Simulation summary

CuCdAu₂Sc₂ (space group #139) by PBEsol -> K0 116 GPa
NaKGe₂H₆ (space group #6) by r2SCAN -> mass density 2.269 g/cm3, mean nearest-neighbour distance 1.807 Å, lattice parameter a 4.738 Å, b-axis length 5.263 Å, cell parameter along the c axis 6.549 Å, conventional unit-cell parameter β 107.1 °
KAlO₂ (potassium aluminate) (space group #194) by r²SCAN+D3(BJ)-ATM -> formation energy from the elements -2.65 eV atom⁻¹ [observed: KAlO2 (Pbca): formation enthalpy = -1141 kJ/mol, or -2.956 eV/atom (298 K)]
Ti5Pt3 (space group Im-3m) by PET-OMAD-S (machine-learned potential) -> formation energy from the elements -0.72 eV atom⁻¹